Formula, Symmetry, Case, Theory, Remark, Result
amorphous InGaZnO_x (In/Ga/Zn molar ratio 3/1/1), -, "O atom (neighbours Ga at 1.96 Å (which has 3 O), In at 2.15 Å (4 O), In at 2.23 Å (5 O), In at 2.35 Å (6 O); 2.56 Å from the defect) at an O vacancy with one H 2.4 Å away (charge 0; as H on metal; the missing O was bonded to 3 In and 1 Ga; the metals nearest to the vacant site are Ga at 1.6 Å, In at 2.3 Å, In at 2.5 Å, In at 3.6 Å and Ga at 3.8 Å)", r2SCAN meta-GGA, not checked against measurements; a learned potential made the glass; it may ionize in a larger cell; this form is never the stable one in HSE06, ¹⁷O isotropic hyperfine coupling constant -122 MHz; oxygen-17 principal hyperfine parameter A of smallest magnitude -111 MHz; intermediate-magnitude principal value of the ¹⁷O hyperfine tensor -111 MHz; largest-magnitude principal component of the oxygen-17 hyperfine interaction -145 MHz
gaseous GaF(OH)2, -, name: fluorodihydroxogallium, G0W0@ωB97X-D3(BJ)//ωB97X-D3(BJ), not checked against measurements, "electron binding energy of occupied level 8, numbered downward from the highest with degenerate levels taken together 18.3 eV; electron binding energy of occupied level 9, numbered downward from the highest with degenerate levels taken together 27.6 eV; electron binding energy of occupied level 10, numbered downward from the highest with degenerate levels taken together 28.0 eV; electron binding energy of occupied level 11, numbered downward from the highest with degenerate levels taken together 31.5 eV; electron binding energy of occupied level 12, numbered downward from the highest with degenerate levels taken together 35.8 eV"
β-Si3N4(0001) with 6.0 NH2 and 6.0 NH per nm², -, "band of the antisymmetric N-H stretch of hydrogen-bonded NH2 bonded to Si (mixed with the antisymmetric N-H stretch of weakly hydrogen-bonded NH2 bonded to Si; one mode per cell) at the reacting site after the step Ru(dmbd)(CO)3 → Ru(dmbd)(CO)2* + CO (dmbd = 2,3-dimethylbutadiene), 1.5 nm² cell", r2SCAN+rVV10, such values missed their lab check in r2SCAN+rVV10; the product may have lower forms, ω_harm 3633 1/cm; harmonic frequency with H replaced by D 2681 1/cm
4H-SiC, -, "Ga on the Si site paired with Sc on the Si site (Ga_Si–Sc_Si), 4H polytype, charge -1, spin 1/2, on the hexagonal site of Si and the quasi-cubic site of Si, about Cs symmetry, nucleus: Si with 4 C at 1.83 to 1.88 Å, 1.83 Å from the atom with the most spin, mean of 2 alike", HSE06 hybrid DFT, the isotropic part lacks core polarization, smallest-magnitude principal value of the ²⁹Si hyperfine tensor 27.7 MHz; middle principal silicon-29 HFC value by magnitude 28.0 MHz; ²⁹Si A-tensor eigenvalue of greatest magnitude 29.4 MHz
"layered hexagonal (held flat) AlN with Mg on 25% of the cation sites and Hf on 25% of the cation sites, with the dopants filling whole columns along c", -, "no external stress, supercell composition Al24Mg12Hf12N48", r2SCAN+rVV10, -, effective coordination number of N 4.4; mean interatomic distance from N to its bonded neighbors 2.025 angstrom
c-BAs, -, "Sb interstitial defect (Sb_i), minimum-energy geometry along the jump path", DFT (PBEsol), not checked against measurements, "lowest principal value of the defect elastic dipole, q = +1, Fermi energy at the valence-band maximum (expansion positive) 25.0 eV; elastic dipole tensor, middle principal component, q = +1, E_F at VBM, positive if the defect expands the lattice 29.6 eV; highest principal component of the elastic dipole tensor, P_max (charge state +1, Fermi level at the valence band maximum, positive for expansion of the host) 46.7 eV"
Pca2_1 HfO2 (100) slab in vacuum (6 cation layers), -, "c-axis polarization, clean 1×2 cell, 1 substitutional Ca on Hf and 1 O vacancy per 51 Å² cell, dopants at mid-thickness", r2SCAN+rVV10, not checked against measurements; the doped film is only metastable; includes a rearrangement of a face, "Ca incorporation energy per Ca (rock-salt CaO in, monoclinic HfO2 out) 1.396 eV per Ca; absolute value of the change in the vacuum potential jump on dopant incorporation 0.53 eV"
"aqueous SiF3-OSiH3 + OH⁻ reaction (Si–O cleavage, SiO2 cluster model)", -, "1 extra explicit H2O, 1 M etchant, associative mechanism", PBE0-D3(BJ)/SMD//B3LYP-D4, "this method missed its lab check; with so few waters the separated reactants lie too high, so the etchant seems too reactive", "Gibbs energy change ΔG for forming the prereaction complex from the separated reactants at 25 °C 30.4 kJ mol⁻¹; Gibbs free energy of the intermediate (adduct) relative to the separated reactants at 25 °C -103.2 kJ mol⁻¹; ΔG_TS2 (Si-O breaking + H transfer, T = 25 °C, relative to the free reactants) -24.2 kJ mol⁻¹; Gibbs free energy change from the separated reactants to the product complex at 25 °C -93.3 kJ mol⁻¹"
tetragonal rutile SnO2, -, "Ca on the Sn site (Ca_Sn), charge 0, spin 1, about C2v symmetry, nucleus: Sn with 6 O at 1.99 to 2.08 Å, 4.78 Å from the atom with the most spin, mean of 2 alike", r2SCAN on HSE06 geometries, the isotropic part lacks core polarization, isotropic component of the tin-119 hyperfine tensor 11.4 MHz; anisotropic part (A∥ − a)/2 of the ¹¹⁹Sn hyperfine interaction 0.14 MHz
MgZnO2 (Pmc21) with Mo on 3.12% of the Zn sites (6.6×10²⁰ cm⁻³), -, "ordered alloy, periodic array of neutral dopants, at the undoped r2SCAN lattice, site symmetry 1, no spin-orbit coupling", TASK on r2SCAN geometries, "not checked against measurements; another form is close in energy, and other methods may prefer it; its carriers are neither clearly free nor bound", theoretical mean energy of the second-lowest majority-spin Mo d gap level relative to the VBM 2.63 eV; theoretical bottom of the second-lowest majority-spin Mo d level in the gap (above the valence band edge) 2.62 eV; theoretical top of the second-lowest majority-spin Mo d level in the gap (above the valence band edge) 2.63 eV; occupation of the second-lowest Mo d gap level in the majority-spin channel 100 %; share on Mo of the second-lowest majority-spin Mo d level in the gap 79 %
ordered Hf0.5Zr0.5O2, "Pc, monoclinic", "Mg on the Hf site paired with Si on the Hf site (Mg_Hf–Si_Hf), polar orthorhombic phase, Hf and Zr in alternate (001) planes, charge -2, atom: O with 1 Si at 1.69 Å, 2 Zr at 2.15 to 2.33 Å and 1 Mg at 2.19 Å, 1.7 Å from the defect", r2SCAN meta-GGA, -, QTAIM atomic charge of O in the ground state -1.54 e; O Bader charge variation ΔQ with respect to the perfect lattice -0.22 e
"gallium zinc oxide (amorphous, 2 Ga per 1 Zn)", -, "Ga atom (bonded to 4 O; to 5 O without the defect; 2.16 Å from the defect) at an O vacancy (charge 0; the missing O was bonded to 3 Ga; nearest metals Ga at 1.4 Å, Ga at 2.2 Å, Ga at 2.8 Å, Zn at 3.3 Å and Ga at 3.3 Å)", r2SCAN meta-GGA, such values missed their lab check; a learned potential made the glass, ⁷¹Ga QCC (C_Q) 9.2 MHz; quadrupolar asymmetry parameter η_Q 0.78
the reaction Rh(EtCp)(cod)* → Rh(cod)* + (EtCp)* on Rh(111) precovered with 5.7 CO per nm², -, "1.57 nm² cell, cod: 1,5-cyclooctadiene", optB88-vdW//rev-vdW-DF2, the same calculation in rev-vdW-DF2 missed its lab check on clean surfaces' barriers; the saddle is mainly another motion than the bond's breaking, activation energy from the adsorbed reactant 0.31 eV
a-In-Ga-Sn-O (In:Ga:Sn = 4:1:1) containing an H_i defect, -, "simulation cell of 155 atoms, sample ID 3, Fermi level at the conduction band bottom, energies vs. ½H2", HSE06 (relaxed in HSE06), "a learned potential made the glass; the activation energy is too high, to judge by measurements on In-Ga-Zn oxides; the highest saddle's energy is only estimated", "formation energy of the most stable site plus percolation barrier for migration, charge +1 -0.14 eV"
hydroxyl-terminated wurtzite ZnO(0001) with bridging OH at a surface density of 5.6 nm⁻², -, "surface Zn atom (bonded to 4 O; 1.3 Å below the adsorbate-free surface's top heavy atom; one of 3 alike) beside reacted AlMe3 (split into C2H6Al (on O) and CH3 (on Zn)), at a coverage of 0.92/nm²", r2SCAN+rVV10, the slab has an unscreened polarization field; other products may be lower, min. Zn-O bond distance 1.97 angstrom; longest Zn–O bond length 1.99 angstrom
clean c-TaN(100) with a distorted structure, -, "surface Ta atom (bonded to 5 N, and to N of the adsorbate; 0.6 Å below the adsorbate-free surface's top heavy atom; one of 2 alike) beside intact adsorbed SiH2(NHtBu)2, at a coverage of 0.65/nm²", r2SCAN ΔSCF on r2SCAN+rVV10 geometries, "its lab check passed, but had no case like this; the thin slab distorts; the surface is metastable, as it has a lower form; the slab is probably too thin, so it may be 0.4 eV off; its calibration, in a metal, may not carry over", "Ta 4f7/2 binding energy (referenced to the Fermi level, calibrated to one measured line) 23.78 eV"
reaction Ru(CH2CHCHCH2)(PhEt)* → Ru(cyclo[C(CHCH3)CHCHCHCHCH])(CH2CHCHCH2)* + H* on Ru(0001), -, PhEt: ethylbenzene, harmonic transition-state theory on optB88-vdW//rev-vdW-DF2, "the same calculation in rev-vdW-DF2 missed its lab check on barriers; the barrier may be far too high, as the path may not begin at the reactant's lowest pose", log10 of the reactive sticking coefficient at 300 °C 0.0
Ti2AlC (titanium aluminum carbide), "P6_3/mmc, hexagonal", Mg on the Ti site (Mg_Ti), PBEsol on r2SCAN geometries, not checked against measurements, solution energy of Mg relative to bulk Mg and bulk Ti 2.62 eV
zircon-type HfSiO4, -, "Ni on the Hf site (Ni_Hf), charge -1, spin 3/2, about Cs symmetry, nucleus: O with 1 Si at 1.62 Å and 1 Hf at 2.09 Å, 2.35 Å from the atom with the most spin", HSE06 hybrid DFT, -, ¹⁷O Fermi contact term -12.4 MHz; ¹⁷O dipolar hyperfine coupling T (A∥ = a_iso + 2T) -6.36 MHz; ¹⁷O nuclear quadrupole coupling e²Qq/h 3.44 MHz; electric field gradient asymmetry parameter 0.55; net unpaired spin inside the atomic Voronoi polyhedron 0.102 electrons; site-projected net spin of s character (PAW sphere) 0.005 electrons
fluorinated monoclinic HfO2(001) with 7.6 bridging F per nm², -, "recoil ejection of O from the surface, θ = 50° from the outward normal, φ random over open azimuths, O with 2 O-Hf surface bonds sitting 0.21 Å beneath the highest atom, 1.06 nm² cell, T = 0 K", RPBE on r2SCAN geometries, not checked against measurements, energy required to fully detach neutral O without re-optimisation of any atomic positions 9.17 eV
alpha-cristobalite SiO2 (101) surface carrying 4.9 × 10¹⁴ single silanols/cm², -, "band of the antisymmetric deformation of SiH3 bonded to O (2 modes per cell) at the reacting site after the step O-H* + SiH3(NiPr2) → O-SiH3* + HNiPr2, in-plane cell area of 1.6 nm²", r2SCAN+rVV10, not checked against measurements; the product may have lower forms, surface-normal component of the infrared intensity per cell 8.6 km/mol
a (001) superlattice of perovskite CaTiO3 and CaHfO3, -, "1 and 1 cation planes in turn, stress-free, space group P21, pseudocubic axes a ≤ b", DFT-LDA, the same calculation in PBEsol on the r2SCAN+rVV10 structure missed its lab check, ε_∞ along a 5.19; ε_∞ along b 5.22; cc component of the high-frequency dielectric tensor ε_∞ 5.23
"ZrN(100) slab, initially bare, with H surface coverage of 4.8 atoms per square nanometre", -, surface area of 0.84 nm² per cell, r2SCAN+rVV10, "a rebuilt layer, which a real surface needn't reach", "mean atoms-in-molecules (AIM) charge by Bader partitioning for added H with Zr coordination number 2 -0.56 e; r(H-Zr), average bond length for added H atoms bonded to 2 Zr 2.121 angstrom"
Ga at the Σ3 (112)[1-10] symmetric tilt grain boundary in fcc Al, -, "substituting on the most open Al site, one solute atom per 0.78 nm²", r2SCAN meta-GGA, this method missed its lab check, "solute segregation energy, referenced to a substitutional site in bulk Al (negative values favour segregation) -0.16 eV"